La3Y13O24 in P1 by r²SCAN => hole effective mass at 12° from the normal to the bc plane 5.5 m_e, effective mass of holes at an angle of 14° to [011] 7.8 m_e, effective mass of holes at an angle of 11° to [011̄] 11 m_e